formula  space group  method  result
K2EuSiSe5  P21/c  r2SCAN+rVV10  net magnetization 0.33 T
TlMnCrCl6  P312  r2SCAN+U+rVV10  net magnetization 0.38 T
RbTl3Mn2Cl9  P-3m1  r2SCAN+U+rVV10  net magnetization 0.24 T; P(EF) 100 %
radium actinium iridium oxide (Ra2AcIrO6)  C2/m, no. 12  DFT (r2SCAN)  net magnetization 0.14 T; P(EF) -100 %
strontium plutonium niobium oxide (Sr2PuNbO6)  C2/m, no. 12  DFT (r2SCAN)  net magnetization 0.40 T
Ti3Al5 intermetallic  Cmmm, no. 65  DFT (r2SCAN)  net magnetization 0.074 T; P(EF) -29 %
cesium chromium plutonium sulfide (CsCrPuS3)  Cmcm, no. 63  r2SCAN+rVV10  net magnetization 0.63 T; P(EF) 100 %
thallium plutonium titanium sulfide (Tl3Pu2TiS6)  C2/m, no. 12  DFT (r2SCAN)  net magnetization 0.42 T
Ra2Os7O18  P-1  DFT (r2SCAN)  net magnetization 0.044 T; P(EF) -23 %
Pd3Pt5 intermetallic  P4/mmm, no. 123  DFT (r2SCAN)  net magnetization 0.23 T; P(EF) -24 %
thallium silver neptunium sulfide (Tl4AgNp3S8)  R-3m, no. 166  r2SCAN+rVV10  net magnetization 0.28 T
Sc2Fe3Si  Amm2  DFT (r2SCAN)  net magnetization 0.69 T; P(EF) -21 %